DFT results

Task: estimate the r2SCAN result for Sr5(BO3)3Cl [C222_1, #20].
Answer: electron mass (along c) 0.52 m_e, electron mass (along b) 0.61 m_e and electron mass (along a) 0.65 m_e

Task: estimate the r2SCAN result for CaLaCuS3 [Pnma, #62].
Answer: electron mass (along b) 0.68 m_e, electron mass (along c) 1.4 m_e and electron mass (along a) 3.0 m_e

Q: What does r²SCAN+rVV10 give for EuAt2 [P-3m1, #164]?
A: The electron mass (in the ab plane) is 0.47 m_e.

Q: What does r²SCAN+rVV10 give for (NH4)2Nd2(CO3)(C2O4)3·2H2O [P-1]?
A: The electron mass (along [01−1]) is 5.3 m_e and the electron mass (at 5° from [011]) is 14 m_e.

Task: estimate the r2SCAN result for Fe3VSe4 [P-4, #81].
Answer: electron mass (in the ab plane) 2.2 m_e and electron mass (along c) 5.9 m_e

Q: What does r²SCAN+rVV10 give for BaPuCl4 [C2/c, #15]?
A: The electron mass (along c) is 0.81 m_e.

Q: What does r²SCAN+rVV10 give for Sr2CaCl6 [P4_2/mnm, #136]?
A: The electron mass (in the ab plane) is 0.54 m_e and the electron mass (along c) is 0.41 m_e.

Q: What does r²SCAN+rVV10 give for C21H21OP [R3]?
A: The electron mass (in the ab plane) is 3.2 m_e and the electron mass (along c) is 1.1 m_e.

Task: estimate the r²SCAN+rVV10 result for Tl2PbPuBr8 [P2/m, #10].
Answer: electron mass (along c) 36 m_e

Q: What does r²SCAN+rVV10 give for C14H11ClN2OS [P-1]?
A: The electron mass (at 4° from c) is 2.3 m_e and the electron mass (at 19° from [110]) is 11 m_e.

Task: estimate the r2SCAN result for Ac2PaPuN6 [P21/c].
Answer: electron mass (along b) 3.0 m_e, electron mass (at 20° from the normal to the bc plane) 3.1 m_e and electron mass (along [10−1]) 15 m_e

Task: estimate the r2SCAN result for SrCuTeO5 [C2/c, #15].
Answer: electron mass (at 18° from a) 3.1 m_e, electron mass (along b) 7.0 m_e and electron mass (at 18° from the normal to the ab plane) 10 m_e

Task: estimate the r2SCAN result for TlAlF4 [I4/mcm, #140].
Answer: electron mass (in the ab plane) 0.40 m_e and electron mass (along c) 2.6 m_e

Task: estimate the r²SCAN+rVV10 result for NaH2AsO4·H2O [P2_1/m, #11].
Answer: electron mass (along b) 0.54 m_e, electron mass (normal to the bc plane) 0.54 m_e and electron mass (along c) 0.60 m_e

Task: estimate the r2SCAN result for CuMg2V2O8 [P21/c].
Answer: electron mass (along b) 2.6 m_e, electron mass (at 26° from c) 5.2 m_e and electron mass (at 26° from the normal to the bc plane) 24 m_e

Task: estimate the r²SCAN+rVV10 result for LiCuIn2Te4 [I-4, #82].
Answer: electron mass (in the ab plane) 0.13 m_e and electron mass (along c) 0.17 m_e